Computed values

[r²SCAN] Ag7Au3Sn (P3m1): Fermi-level density of states = 0.26 per eV per atom
[r²SCAN] Ca2TiNi3As4 (P-4m2): Fermi-level density of states = 0.39 per eV per atom
[r2SCAN+rVV10] BaLa4S5 (C2/m): Fermi-level density of states = 0.49 per eV per atom
[r²SCAN] Sc3Ni4Ga2 (C2/m): Fermi-level density of states = 0.59 per eV per atom
[r²SCAN] ErFe4Ge2 (Pnnm): Fermi-level density of states = 0.45 per eV per atom
[r²SCAN] Pd3Al (I4/mcm): Fermi-level density of states = 0.41 per eV per atom
[r²SCAN] NbNiRhIr (Pmmm): Fermi-level density of states = 0.38 per eV per atom
[r²SCAN] Zr3Si (Pnma): Fermi-level density of states = 0.83 per eV per atom